With PBE, we obtain for Li4MnCo3O8 in C2/m, monoclinic a net magnetization of 0.2 μB/atom.

Experiment gives BiFeO3 (perovskite) a saturation moment per atom of 0.01 μB (in a saturating field, 5 K, weak ferromagnetism of canted antiferromagnet, epitaxial film, SQUID magnetometry). With revTPSS, we obtain for BiFeO3 in R3c (+1% biaxial strain in the (0001) plane) (remark: not the ground state) a net magnetization of 0.7 μB/atom.

As measured, Fe4N (γ′, antiperovskite, Pm-3m) has a saturation moment per atom of 1.77 μB (0 K). Calculations on Fe4N in Pm-3m (spins ferromagnetic) with PW91 yield a net magnetization of 2.0 μB/atom.

With PBE, we obtain for CrNiSi in Pnma, orthorhombic a net magnetization of 0.0 μB/atom.